First-principles data

formula	symmetry	system	method	remark	result
single absorbed water molecule in amorphous In2O3 (as H2O or 2 OH)	-	at a site beside a void where it rests at charge 0 as two hydroxyls, with O bonded to In at 2.19 Å, In at 2.20 Å, In at 2.62 Å, and O bonded to In at 2.21 Å, In at 2.23 Å, Fermi level at the conduction band minimum, against water vapour	HSE06 (relaxed in HSE06)	a learned potential made the glass; not checked against measurements, and a related check on crystals missed; without dispersion; one site in one model	defect formation energy, q = 0 -0.90 eV
bare Si(100), with buckled dimers (p(2×2))	-	one impact of a neutral 12 eV He atom, incident along the normal, aimed at a point 0.1 Å from the middle of the widest gap between the top atoms, on a line that passes 2.00 Å from Si 1.4 Å below the top and 0.10 Å from Si 2.7 Å below the top, slab at 0 K	r²SCAN molecular dynamics	not checked against measurements; one trajectory, not a mean	reflected He kinetic energy 7.88 eV; He energy retention on reflection 65.7 %; θf (scattered He, from normal) 28 deg; deflection angle of the reflected He from its incoming direction 152 deg
[Pd(SO4)(H2O)3] in water	-	square planar, singlet, ligand bound by 1 sulfuryl O; ligand, in any protonation state: sulfate	ωB97M-V/SMD//B3LYP-D4 with no outer waters	-	IAO net charge q(Pd) 1.04 e; IAO charge on the SO4 ligand -1.55 e; ⟨q_IAO⟩ of the H₂O ligands 0.17 e; q_IAO(most positive H) 0.451 e
amorphous In-Zn-O with In:Zn = 1:3	-	Zn atom (bonded to 4 O; 3.71 Å from the defect) at an O vacancy holding one H (charge -1; as H on metal; the missing O was bonded to 2 In and 2 Zn; nearest metals Zn at 1.8 Å, In at 2.0 Å, In at 2.3 Å, Zn at 2.4 Å and Zn at 3.3 Å)	HSE06 on r²SCAN geometries	such values missed their lab check; a learned potential made the glass; it may ionize in a larger cell; metals trap two of the electrons, and in HSE06 such forms are almost never as stable as charge +1; the sign means little, as η is near 1	⁶⁷Zn NMR quadrupolar coupling parameter C_Q -29.5 MHz
indium gallium zinc oxide	R3m	Mn on the In site (Mn(In))	DD-RSH-CAM	this charge state isn't settled	distance between Mn and its nearest neighbor O in the +2 charge state 1.89 Å; Mn off-site displacement, q = +2 0.11 Å; distance between Mn and its nearest neighbor O in the +1 charge state 1.95 Å; Mn off-site displacement, q = +1 0.01 Å; distance between Mn and its nearest neighbor O in the 0 charge state 1.99 Å; Mn off-site displacement, q = 0 0.01 Å
oxygen-deficient monoclinic ZrO2 (P21/c) with Al at a cation fraction of 6.25%, compensating vacancies at 1.56% of the oxygen positions and plane-by-plane dopant filling of contiguous cation planes normal to the polar cell's b axis	-	stress-free, Zr30Al2O63 cell	DFT-HSE06	-	average clamped static dielectric constant 18.9; ε_min^S (static, smallest principal value) 16.5; ε2^S (static, ε1^S ≤ ε2^S ≤ ε3^S, principal values) 19.4; maximum principal static dielectric constant, strain-clamped 20.9
amorphous SiO2 surface with an OH density of 4.1 nm⁻²	-	MoCl5 adsorbed on a full inhibitor layer of bis(dimethylamino)dimethylsilane (bound by SiMe2(NMe2)2 + H* → SiC4H12N* + C2H7N; 2.1 per nm²), less one molecule per cell,, 1.45 nm² cell	transition-state theory on HSE06-D3(BJ)//r²SCAN+rVV10	not checked against measurements; a better pose may have been missed; one patch of a glass that a learned potential made; the reference layer relaxed to a lower form; the slab has a lower form; with estimated vibrations	kB T² d ln k_des/dT for molecular desorption at 400 °C 0.79 eV; log10(k_des/s⁻¹) for molecular desorption at 250 °C 9.9; log10(k_des/s⁻¹) for molecular desorption at 400 °C 11.7; log10(k_des/s⁻¹) for molecular desorption at 550 °C 12.7
amorphous HfO2 surface with an OH density of 6.7 nm⁻²	-	reaction PhCOOH → C7H5O2* + H* (by O-H scission; PhCOOH = benzoic acid), 1.19 nm² cell, gas at 10 Pa	transition-state theory on ωB97M-V//r²SCAN+rVV10	r2SCAN+rVV10 missed its lab check on sticking probabilities; no saddle was found; one patch of a glass that a learned potential made; other bonds change too; the product can fall back, so it assumes a further step that takes 1 s	log10 of the net rate per site in s⁻¹ at 150 °C, ignoring competing reactions -2.0; log10 of the net rate per site in s⁻¹ at 250 °C, ignoring competing reactions -1.6; log10 of the net rate per site in s⁻¹ at 350 °C, ignoring competing reactions -1.9; log10 of the net rate per site in s⁻¹ at 450 °C, ignoring competing reactions -3.4
(2×2)-O_hcp/Ru(0001) at θ_O = 0.25	-	C atom (in CH3O3S; bonded to 3 H and S) of reacted MeSO3H (split into CH3O3S (on Ru) and H (on O)), coverage 0.99 per nm²	r²SCAN on r²SCAN+rVV10 geometries	other products may be lower	ground-state QTAIM charge of C -0.21 e
oxygen vacancy in TiN(001)/a-HfO2/TiN(001) stack with oxygen content raised by 5.2 atoms per nm²	-	2.1 Å from the electrode's outer plane at interface 2, at a site bonded to 2 Hf + 1 Ti, 8.6×10¹³ per cm²	DFT-PBEsol	one site in one model; includes another atom's leaving its site	Bader electrons gained by the electrode from the defect 0.74
clean Ge(100)-p(2×2) with buckled dimers	-	SiHCl3 adsorbed, 1.28 nm² cell	rev-vdW-DF2//r²SCAN+rVV10	this method missed its lab check on desorption	energy change on adsorption of the intact molecule (negative if bound) -0.40 eV
gas-phase dissociative ionization e⁻ + GeMe(OH)3 → Ge(OH)3 + CH3⁺ + 2 e⁻	-	-	PBE0-D3(BJ)//ωB97X-D3(BJ)	not checked against measurements	reaction threshold energy from thermochemistry at 0 K 13.37 eV
gaseous Mo(CO)(NH3)	-	name: ammine(carbonyl)molybdenum	binary-encounter-Bethe (BEB) theory on Hartree-Fock orbitals with an ωB97M-V threshold	not checked against measurements; Hartree-Fock's electronic state may differ from DFT's	kiz (Maxwellian, Te = 2 eV) 1.9e-15 m³/s; kiz (Maxwellian, Te = 3 eV) 7.8e-15 m³/s; kiz (Maxwellian, Te = 5 eV) 3e-14 m³/s; kiz (Maxwellian, Te = 10 eV) 1.1e-13 m³/s
3C-silicon carbide	F-43m	silicon–carbon divacancy (V(Si)–V(C)), 3C polytype, charge 0, spin 1, about C3v symmetry, nucleus: Si with 4 C at 1.88 to 1.89 Å, 4.65 Å from the atom with the most spin, mean of 3 alike	DFT-HSE06	the isotropic part lacks core polarization	²⁹Si a_iso -1.50 MHz; axial component b of the ²⁹Si hyperfine tensor (A∥ = a + 2b) -0.32 MHz
hydroxylated monoclinic ZrO2(-111), with 4.5 bridging OH per nm²	-	surface Zr atom (bonded to 6 O, and to O of the adsorbate; 1.7 Å below the adsorbate-free surface's top heavy atom) beside intact adsorbed iPrOH, coverage 0.75 per nm²	HSE06 ΔSCF on r²SCAN+rVV10 geometries	its lab check passed, but had no case like this; its calibration, in a metal, may not carry over; a bond of the surface opens; less sure for a transition metal in a compound	binding energy Eb of the zirconium 3d5/2 level with respect to the vacuum level of the surface without adsorbates (calibrated to one measured line) 186.19 eV
amorphous Si3N4, surface groups: 4.3 NH2/nm² + 4.3 NH/nm²	-	reaction Ru(dmbd)(CO)3 → Ru(dmbd)(CO)2* + CO (Ru(dmbd)(CO)3 = tricarbonyl(2,3-dimethylbutadiene)ruthenium) at a full inhibitor layer of acetic acid (bound by AcOH + NH2* → C2H3O2* + NH3; 4.3 per nm²), less one molecule per cell,, 1.16 nm² cell	optB88-vdW//r²SCAN+rVV10	not checked against measurements; an unconfirmed saddle; its edge-sharing tetrahedra may be unusually reactive; one patch of a glass that a learned potential made; the slab has a lower form	transition-state level, with the zero of energy at the separated reactants 0.98 eV; activation energy from the adsorbed state 1.93 eV; increase in TS energy caused by the inhibitor, relative to the uninhibited surface, each at its best site 0.22 eV